Computed values

Cd3Be2Se3Te2 (R3m, No. 160), at 4 gigapascals by DFT (PBEsol) -> DOS within ~0.2 eV of E_F 0.240 states/eV per atom
nickel digermanide (I4/mmm, No. 139) by DFT (PBEsol) -> DOS within ~0.2 eV of E_F 0.574 states/eV per atom, mean Fermi velocity ⟨v_F⟩ 5.577 10⁵ m/s, energy per atom referenced to the C2/m structure 266.7 meV atom⁻¹
Zr3MnAl3Si2 (P-62m, No. 189) by r2SCAN+rVV10 -> DOS within ~0.2 eV of E_F 0.416 states/eV per atom
TbMnSb2 (P4/nmm, No. 129) by DFT (r2SCAN) (remark: doubtful: the cell isn't fully relaxed) -> DOS within ~0.2 eV of E_F 1.177 states/eV per atom, spin polarization near E_F -50.35 %, largest atomic spin magnetic moment 5.971 Bohr magnetons
Ti2VSn (Cmcm), on the lattice of Ti2NbSn by DFT (PBEsol) -> DOS within ~0.2 eV of E_F 1.079 states/eV per atom
V3GeN (Cmcm, No. 63), (001) in-plane biaxial strain of +3.6%, no out-of-plane cell relaxation by DFT (r2SCAN) -> DOS within ~0.2 eV of E_F 0.751 states/eV per atom, strain energy per atom 35.41 meV atom⁻¹, mean in-plane normal stress in the tension-positive convention 12.56 GPa
TaNbRu2Ni4 (Pmm2, No. 25) by DFT (r2SCAN) -> DOS within ~0.2 eV of E_F 0.634 states/eV per atom
Co2Pd2Ni (I4mm, No. 107) by DFT (LDA) -> DOS within ~0.2 eV of E_F 1.119 states/eV per atom, spin polarization near E_F -56.48 %, largest atomic spin magnetic moment 1.740 Bohr magnetons, orbital part of the moment on the most strongly magnetic element 0.077 Bohr magnetons
Ba2In5Al3 (P-4m2, No. 115), at 1.5 gigapascals by DFT (r2SCAN) (remark: doubtful) -> DOS within ~0.2 eV of E_F 0.248 states/eV per atom
Pt3B2 (Imma, No. 74) by SG4 -> DOS within ~0.2 eV of E_F 0.379 states/eV per atom
LaZr2Pd2 (I4/mmm, No. 139) by r2SCAN+rVV10 -> DOS within ~0.2 eV of E_F 0.734 states/eV per atom
CoPtAs (P4/nmm, No. 129) by hybrid DFT (HSE06) -> DOS within ~0.2 eV of E_F 0.188 states/eV per atom
aluminum antimonide (R-3m, No. 166), at 2 gigapascals by WC -> DOS within ~0.2 eV of E_F 0.520 states/eV per atom, mean Fermi velocity ⟨v_F⟩ 13.51 10⁵ m/s
TiCoSi (P-62m, No. 189), under biaxial strain of -4.5% in the (10-10) plane by hybrid DFT (HSE06) -> DOS within ~0.2 eV of E_F 0.359 states/eV per atom
VNi3Se4 (P-42m, No. 111), under biaxial strain of -1% in the (001) plane by DFT (PBEsol) -> DOS within ~0.2 eV of E_F 1.006 states/eV per atom, strain energy per atom 1.015 meV atom⁻¹, mean in-plane normal stress in the tension-positive convention -0.921 GPa
TiTaCu5Pt (Pmm2, No. 25), (001) in-plane biaxial strain of -3.6%, no out-of-plane cell relaxation by DFT (PBEsol) -> DOS within ~0.2 eV of E_F 0.628 states/eV per atom, strain energy per atom 46.88 meV atom⁻¹, mean in-plane normal stress in the tension-positive convention -17.22 GPa
La4PdAg3 (Pmm2, No. 25), under biaxial strain of -1.5% in the (001) plane by r2SCAN+SOC -> DOS within ~0.2 eV of E_F 0.867 states/eV per atom
RuSi2 (Fm-3m, No. 225) by DFT (r2SCAN) -> DOS within ~0.2 eV of E_F 0.690 states/eV per atom, mean Fermi velocity ⟨v_F⟩ 6.123 10⁵ m/s
Pt4CoAl5 (P4/mmm, No. 123), fixed Rh4CoAl5 cell by DFT (PBEsol) -> DOS within ~0.2 eV of E_F 0.383 states/eV per atom, spin polarization near E_F -1.19 %, shear modulus (VRH average) 54.81 GPa, Hill Young's modulus E_H 154.2 GPa, elastic tensor component C11 285.8 GPa, elastic tensor component C12 264.8 GPa
monoclinic NbTe2 (C2/m) by hybrid DFT (HSE06) -> DOS within ~0.2 eV of E_F 0.299 states/eV per atom
Cd5S2SeTe2 (I4mm, No. 107), at 2 gigapascals by LAK -> DOS within ~0.2 eV of E_F 0.098 states/eV per atom
Ca2Co2CuO5 (Amm2, No. 38), under biaxial strain of +1% in the (001) plane by DFT (r2SCAN) (remark: doubtful) -> DOS within ~0.2 eV of E_F 0.246 states/eV per atom, spin polarization near E_F -50.00 %
ZrCd2Sb (I-4m2, No. 119) by HSEsol -> DOS within ~0.2 eV of E_F 0.361 states/eV per atom, mean Fermi velocity ⟨v_F⟩ 5.491 10⁵ m/s
TiMnAu6 (C2/m, No. 12) by DFT (PBEsol) -> DOS within ~0.2 eV of E_F 0.538 states/eV per atom, spin polarization near E_F -12.63 %, shear modulus (VRH average) 44.05 GPa, Hill Young's modulus E_H 121.5 GPa, largest atomic spin magnetic moment 4.107 Bohr magnetons, ν_VRH 0.379